Calculations on the (101) surface of ScMnPt2 (P4/mmm) with DFT-r2SCAN yield a surface energy σ of 1.78 J/m^2.

Calculations on the (331) facet of Hf6Ni7Al16 (Fm-3m) (spin-restricted) with DFT-r2SCAN yield a surface energy σ of 2.05 J/m^2.

Calculations on the (20-1) facet of Zr5Te (C2/m) with DFT-r2SCAN yield a surface energy σ of 1.40 J/m^2.

Calculations on the (150) surface of Mg4ZnSe5 (Cmc21) with r2SCAN+rVV10 yield a surface energy σ of 0.56 J/m^2.

With DFT-r2SCAN, we obtain for the (110) surface of RuBe3 (I4/mmm) a surface energy σ of 2.51 J/m^2.

With DFT-r2SCAN, we obtain for the (10-10) facet of kappa-Hf9W4B a surface energy σ of 2.33 J/m^2.

Calculations on the (103) surface of CuInSnSe4 (I-4) with r2SCAN+rVV10 (remark: may be polar) yield a surface energy σ of 0.61 J/m^2.

With DFT-PBEsol, we obtain for the (111) facet of Ba7TiO2(O2)7 (Cm) (remark: perhaps lowered by a distortion) a surface energy σ of 0.60 J/m^2.

Calculations on the (103) facet of Fe6AlSn (P4/mmm) with DFT-r2SCAN (remark: perhaps lowered by a distortion) yield a surface energy σ of 1.87 J/m^2.

Calculations on the (141) facet of AgBi3 (Imm2) with r2SCAN+rVV10 yield a surface energy σ of 0.48 J/m^2.

Calculations on the (105) surface of Sc5Sb4Se (Immm) with DFT-r2SCAN yield a surface energy σ of 0.53 J/m^2.

Calculations on the (310) facet of Ti2Ga5 (P4/mbm) with DFT-r2SCAN yield a surface energy σ of 1.49 J/m^2.

Calculations on the (100) facet of Mn3Fe3Ga2 (Pmmm) with DFT-r2SCAN yield a surface energy σ of 1.86 J/m^2.

Calculations on the (010) surface of LaGeBi (Cmcm) with DFT-r2SCAN yield a surface energy σ of 0.71 J/m^2.

With DFT-r2SCAN, we obtain for the (11-23) facet of BiScO3 (bismuth scandate) (R3c) a surface energy σ of 1.09 J/m^2.

Calculations on the (20-21) surface of Nb5Si3N (P63/mcm) with DFT-r2SCAN yield a surface energy σ of 2.48 J/m^2.

With DFT-r2SCAN, we obtain for the (121) surface of MgBe7Cd8Sn16P32 (P-4) (remark: perhaps lowered by a distortion) a surface energy σ of 0.86 J/m^2.

With DFT-r2SCAN, we obtain for the (110) facet of MnBe15Sn16P32 (P-4) a surface energy σ of 0.97 J/m^2.

Calculations on the (01-1) facet of Bi8In4Nb3TcO28 (P1) with DFT-r2SCAN yield a surface energy σ of 0.75 J/m^2.

Calculations on the (0001) facet of PbZn15Ge16O48 (R3) with DFT-r2SCAN yield a surface energy σ of 0.30 J/m^2.

Calculations on the (100) surface of Th (Fm-3m) with r2SCAN+rVV10 yield a surface energy σ of 1.40 J/m^2.

With DFT-r2SCAN, we obtain for the (211) facet of GdZn (Pm-3m) a surface energy σ of 1.17 J/m^2.

With DFT-r2SCAN, we obtain for the (131) facet of Zr4GeN2 (Cmcm) a surface energy σ of 1.72 J/m^2.

With DFT-r2SCAN, we obtain for the (110) facet of Y3Ni (Pnma) a surface energy σ of 1.17 J/m^2.